Calculated properties

palladosilicide (palladium silicide), Re-for-Si substitution (ReSi) (site 2 of 2), with 16.7% rhenium
functional: SCAN
density of states within about 0.4 eV of the Fermi level: 0.367 states/eV per atom

BaLaNO [No. 26], neutral missing N atom (VN), simulation box of 32 atoms
functional: r2SCAN0
computed gap between filled and empty levels: 1.082 eV
net spin moment of the cell: 1 μB
largest spin moment on one atom: 0.024 μB

NbVCr4 [No. 216]
functional: DFT-PBEsol
density of states within about 0.4 eV of the Fermi level: 1.196 states/eV per atom

ZrIr6Al5 [No. 65], (010) surface, film 6.3 angstroms in thickness
functional: DFT-r2SCAN
work function: 5.0 eV